DFT results

* interstitial Cu at the Σ5 (310)[001] symmetric tilt grain boundary in rock-salt TiN, one solute per 0.57 nm² of boundary area: DFT (PBEsol) (remark: not checked against measurements) segregation energy at the most stable site, relative to an interstitial site in bulk TiN (negative = favourable) -5.84 eV